Computed values

triclinic Au<sub>5</sub>BiS<sub>4</sub> (P-1, No. 2), phosphorus replacing sulfur (2-fold site), 1 out of 12
functional: DFT-PBEsol
energy of substitution: 0.68 eV